Calculated properties

PET-OMAD-S (machine-learned potential) predicts that SrCa₂CuN [#123] has a C44 of 20.27 GPa, a polycrystalline Poisson's ratio ν (Hill average) of 0.255, a v_L (polycrystal) of 4.833 km/s, a polycrystalline shear wave velocity of 2.773 km/s and a Θ_D (elastic) of 320.4 K.
RPA@r2SCAN gives ZrSe [Cmcm] (remark: doubtful: it includes the strain energy of another functional's geometry) a ΔE (vs. P6̄m2 phase) of 88.41 meV/atom.
PET-MAD-S 1.6 (machine-learned potential) predicts that LiCaAs [#187] (remark: without LO-TO splitting) has a highest Γ-point phonon frequency of 438 1/cm.
GGA-PBEsol predicts that Ta₂RhPd [#123] has a room-temperature resistivity of 18.5 μΩ-cm.
r²SCAN predicts that BeSnPAs [#24] has a formation energy from the elements of -0.27 eV/atom.
GGA-PBEsol predicts that AlB₂PAs₂ [#44] (P = 10 GPa) has a calculated bandgap energy of 0.25 eV.
PET-MAD-S 1.6 (machine-learned potential) gives YSc₅WO₁₂ [#1] a Voigt–Reuss–Hill shear modulus of 77.03 GPa, a polycrystalline Young's modulus (Hill) of 200.2 GPa, a largest normal-mode wavenumber at the simulation cell's Brillouin-zone center of 819.7 1/cm, an excess enthalpy over a mechanical mixture of R3̄ Sc₆WO₁₂ and R3̄ Y₆WO₁₂ of 6.449 meV/atom, a polycrystalline Poisson's ratio ν (Hill average) of 0.300 and a v_L (polycrystal) of 7.230 km/s.
QSGW predicts that TaRhPb [F-43m] has a calculated bandgap energy of 1.48 eV.
r²SCAN gives Ga3AlAsSb3 [Pmm2] (+2.4% biaxial strain in the (100) plane) a lowest zone-center optical phonon frequency (negative if imaginary) of 57.94 1/cm.
PET-OMat-S (machine-learned potential) predicts that CdHgZn₂Te₄ [#38] (remark: without LO-TO splitting) has a highest Γ-point phonon frequency of 161 1/cm.
r²SCAN gives PbCdSnTe3 [Imm2] a formation energy from the elements of -0.38 eV/atom.
GGA-PBEsol gives Mg₆TiO₈ [#225] (under uniaxial strain of +1.5% in the [001] direction, other dimensions fixed) a lowest zone-center optical phonon frequency (negative if imaginary) of 181.6 1/cm.
r²SCAN gives Zr₂CuPdAl₂ [#12] a cell volume per atom of 16.7 A^3/atom.
r²SCAN gives MnFeInGa [#47] ((010) in-plane biaxial strain of -3%) a maximum first-shell bond length around indium of 2.810 Å and a strain component in the direction normal to (010) of 2.134 %.
PET-OMAD-S (machine-learned potential) gives KMgTeI [#156] a Voigt–Reuss–Hill shear modulus of 7.41 GPa, a polycrystalline Young's modulus (Hill) of 19.87 GPa, a C11 of 34.85 GPa, a C12 of 13.78 GPa, a C13 of 13.47 GPa and a C33 of 37.32 GPa.
PBEsol+DMFT predicts that TaNi₂Ga [#123] has a maximum PM-phase persistent d-shell moment of 0.076 μ_B, a largest instantaneous d-electron local moment of 1.017 μ_B and a quasiparticle mass renormalization of 1.192.
HISS gives MgY2ScP [P4/mmm] a bulk modulus of 63 GPa.
GGA-PBEsol gives Ta₄W₂Ti₃ [#164] a lowest zone-center optical phonon frequency (negative if imaginary) of 60.59 1/cm, a phonon-limited basal-plane resistivity at 300 K of 42.07 μΩ-cm, a phonon-induced electrical resistivity in the c direction at 300 K of 41.42 μΩ-cm, an EPC constant λ of 0.924 and an electron mean free path (EMFP) at 300 K of 1.938 nm.
GGA-PBEsol gives Pb3SeTe2 [C2/c] a formation energy from the elements of -0.42 eV/atom.
HSE gives CuAgHgSnSe2Te2 [C2] (-0.8% biaxial strain in the (010) plane) a cell volume per atom of 29.2 A^3/atom.
SevenNet-l3i5+D3(BJ) (machine-learned potential) predicts that CsRbLi₄BiSb [#25] (remark: doubtful: it relaxed to a cell whose proportions differ from the given one's by over 8%) has a cell volume per atom of 30.0 A^3/atom.
r²SCAN predicts that TiMo₂Al [#40] has an average DOS within approximately ±0.2 eV of the Fermi level of 0.979 states/eV per atom.
r²SCAN gives Zn₄SSe₂Te [#121] (under uniaxial strain of -2% in the [001] direction) a lowest zone-center optical phonon frequency (negative if imaginary) of 70.56 1/cm, a direction-averaged optical dielectric constant of 6.590 and a polarization-averaged long-wavelength refractive index of 2.567.
r²SCAN predicts that InGa₃P₂As₂ [#6] (at the lattice parameters of InGa₃P₂Sb₂) (remark: doubtful: the gap is so narrow that the bands may be crossed or inverted) has a calculated minimum direct band gap of 0.095 eV.